{"formula": "orthorhombic SnZrSeS2", "sg": "Pnma, #62", "xc": "r2SCAN+rVV10", "cell volume per atom [Å^3/atom]": 25}
{"formula": "rhombohedral PbTi4C3", "sg": "R-3m, #166", "xc": "r2SCAN meta-GGA", "cell volume per atom [Å^3/atom]": 13}
{"formula": "rhombohedral YbBaS2", "sg": "R-3m, #166", "xc": "r2SCAN+rVV10", "cell volume per atom [Å^3/atom]": 26}
{"formula": "CsRb(SH)(SeH)", "sg": "P21", "xc": "r2SCAN+rVV10", "cell volume per atom [Å^3/atom]": 29}
{"formula": "orthorhombic Mo2P (dimolybdenum phosphide)", "sg": "Pnnm, #58", "xc": "r2SCAN meta-GGA", "cell volume per atom [Å^3/atom]": 14}
{"formula": "monoclinic TlGaO4H2", "sg": "P21/c, #14", "xc": "HSE06+D3", "cell volume per atom [Å^3/atom]": 10}
{"formula": "Tl2SnAs2O6", "sg": "P-3m1", "xc": "r2SCAN+rVV10", "cell volume per atom [Å^3/atom]": 17}
{"formula": "Ga8SbBr8Cl7", "sg": "C2", "xc": "rev-vdW-DF2", "cell volume per atom [Å^3/atom]": 31}